Calculated properties

| compound | space group | system | functional | result |
|---|---|---|---|---|
| TaWMo | Fmm2 | +1.5% biaxial strain in the (001) plane | DFT-PBE | D(E) averaged from about 0.2 eV below to about 0.2 eV above EF 0.501 states/eV per atom; mean Fermi velocity ⟨vF⟩ 7.194 10⁵ m/s; strain energy 8.788 meV per atom; mean in-plane stress σ∥ (positive = tensile) 5.563 GPa |
| ordered Cd0.5Zn0.5O | Cm | (001)-plane biaxial strain: -4.5%, cell clamped out of plane | DFT-PBE | strain energy 46.80 meV per atom; mean in-plane stress σ∥ (positive = tensile) -12.20 GPa |
| Ge2HfSi2Ti3 | Pm | - | PET-OMAD-S (machine-learned potential) | compression modulus 137 GPa |
| gold dioxide | Cmcm | - | r2SCAN+rVV10 | average volume per atom 13.0 Å^3/atom |